{"formula": "oxygen interstitial close to the amorphous ZrO2/amorphous Al2O3 interface", "case": "located 0.2 Å from interface 2 within a-Al2O3, at q = 0 bonded to 1 Al + 1 O + 2 Zr, at q = -2 bonded to 1 Al + 2 Zr", "xc": "r²SCAN", "remark": "one site in one model; a metastable level in HSE06; the same calculation in HSE06 missed its lab check", "(0/-1) charge transition level above the VBM of amorphous ZrO2 [eV]": 1.44}
{"formula": "oxygen vacancy (V_O) close to the interface between amorphous ZrO2 and amorphous SiO2", "case": "d = 0.3 Å from interface 2 into a-SiO2, first shell 1 Si / 2 Zr", "xc": "HISS", "remark": "one site in one model; one charge is only metastable; includes a wider rearrangement of the stack; the same calculation in HSE06 missed its lab check", "(+2/+1) charge transition level above the VBM of amorphous ZrO2 [eV]": 5.90}